{"compound": "CsAuTe", "space_group": "Cmcm", "method": "PBEsol+D3(BJ)", "formation energy [eV/atom]": -0.53}
{"compound": "CaNi4AsP2", "space_group": "P4/mmm", "method": "r²SCAN", "formation energy [eV/atom]": -0.67}